{"compound": "VTaO₅", "space_group": "Cmcm, orthorhombic", "method": "PBEsol, harmonic", "lowest optical phonon at Γ (negative if imaginary) by PBEsol [cm⁻¹]": 44, "highest phonon at Γ without the LO shift by PBEsol [cm⁻¹]": 1044, "lowest phonon among the waves that double the cell (negative if imaginary) by PBEsol [cm⁻¹]": 33, "most imaginary phonon (negative, or 0 if there is none) by PBEsol [cm⁻¹]": 0, "top of the phonon spectrum by PBEsol [cm⁻¹]": 1052, "mean phonon frequency by PBEsol [cm⁻¹]": 382}